the gas-phase ion-pair formation e⁻ + Ge(SiCl3)Cl3 → GeCl3⁻ + SiCl3⁺ + e⁻ was studied in r2SCAN-D4//ωB97X-D3(BJ) (remark: not checked against measurements), where its thermodynamic threshold energy at 0 K equals 6.94 eV.
the gas-phase dissociative electron attachment e⁻ + SO2 → SO + O⁻ was studied in CCSD(T)//ωB97X-D3(BJ) (remark: not checked against measurements), where its thermodynamic threshold energy at 0 K equals 4.12 eV.
Cl atom elimination from BCl2Br upon gas-phase electron capture to leave the BClBr⁻ anion was studied in PBE0-D3(BJ)//ωB97X-D3(BJ) (remark: not checked against measurements), where its thermodynamic threshold energy at 0 K equals 3.67 eV.
Within B2GP-PLYP-D3(BJ)//ωB97X-D3(BJ), the gas-phase dissociative electron attachment e⁻ + InMe2(AsH3) → InMe(AsH3) + CH3⁻ (remark: not checked against measurements) is found to have a thermodynamic threshold energy at 0 K of 1.10 eV.
Within B2GP-PLYP-D3(BJ)//ωB97X-D3(BJ), the gas-phase dissociative electron attachment e⁻ + TiCpMe → TiMe + Cp⁻ (remark: not checked against measurements) is found to have a thermodynamic threshold energy at 0 K of 2.61 eV.
Within ωB97M-V//ωB97X-D3(BJ), O atom elimination from Ta(O)H2 upon gas-phase electron capture to leave the TaH2⁻ anion (remark: not checked against measurements; a ground state's spin is unsure) is found to have a thermodynamic threshold energy at 0 K of 7.49 eV.
gas-phase negative ion formation via e⁻ + TeOBr2 → TeBr2 + O⁻ was studied in B2GP-PLYP-D3(BJ)//ωB97X-D3(BJ) (remark: not checked against measurements), where its thermodynamic threshold energy at 0 K equals 2.20 eV.
the electron-induced loss of a singly charged chlorine cation from gas-phase Ta(SiH3)Cl4 leaving neutral Ta(SiH3)Cl3 and 2 free electrons was studied in B2GP-PLYP-D3(BJ)//ωB97X-D3(BJ) (remark: not checked against measurements), where its thermodynamic threshold energy at 0 K equals 16.86 eV.
Within PBE0-D3(BJ)//ωB97X-D3(BJ), the gas-phase dissociative ionization e⁻ + ZnCl2 → ZnCl + Cl⁺ + 2 e⁻ (remark: not checked against measurements) is found to have a thermodynamic threshold energy at 0 K of 17.29 eV.
the electron-induced dipolar dissociation of gaseous Si2H3 into H⁻ and SiH2Si⁺ (parent molecule: disilenyl radical) was studied in ωB97M-V//ωB97X-D3(BJ) (remark: not checked against measurements), where its thermodynamic threshold energy at 0 K equals 9.70 eV.
the gas-phase dipolar dissociation e⁻ + WS → W⁺ + S⁻ + e⁻ was studied in ωB97M-V//ωB97X-D3(BJ) (remark: not checked against measurements; a ground state's spin is unsure), where its thermodynamic threshold energy at 0 K equals 10.54 eV.
the ReBr4⁺ + Br + 2e⁻ channel in electron ionization of gaseous ReBr5 was studied in ωB97M-V//ωB97X-D3(BJ) (remark: not checked against measurements), where its thermodynamic threshold energy at 0 K equals 9.85 eV.